We ran r2SCAN on La2Mg3Ag2 (C2/m) and found that its magnetization is 0.024 T and its spin polarization at the Fermi level is 15 %.